Calculations on a neutral O vacancy (next to 1 Hf and 1 Zr) in HfZr3O8 (space group I-42m) (24-atom cell, from the pure elements) with SevenNet-l3i5+D3(BJ) (machine-learned potential) yield a formation energy E$_f$ of 6.12 eV.